Simulation summary

Task: estimate the MACE-MPA-0 (machine-learned potential) result for the (112̄0) facet of AlFeLa₂O₆ (R3̄) (8.3-Å-thick slab) (remark: not the ground state).
Answer: E_surf 0.9 J m⁻²

Q: What does PBE+D3(BJ) give for a neutral F interstitial in Se (P3121) (27-atom cell, from the pure elements)?
A: The formation enthalpy is -0.6 eV.

Q: What does PBE+D3(BJ) give for PtSTe (P3m1) (remark: doubtful)?
A: The electronic density of states near the Fermi level (within about 0.4 eV) is 0.278 states/eV per atom.

Q: What does GGA-PBEsol give for silicon substituting for nitrogen (SiN) (next to 6 Al) in Al₃ScN₄ (Pm3̄m) (sublattice concentration 1/16)?
A: The total spin moment per cell is 1 Bohr magnetons and the highest spin magnetic moment among all atomic sites is 0.274 Bohr magnetons.